crystal & space group & case & theory & work function Φ [eV] \\
\hline
AgPd4Sn & - & film with its surfaces parallel to the (100) planes, film thickness ~8 Å, plane indexed on the ordered lattice, Au replacing the outermost Pd atoms & HSE12 & 4.95 \\
RhPdAs & P4/nmm & (100) surface, 5.8 Å film & r²SCAN+D3(BJ)-ATM & 4.71 \\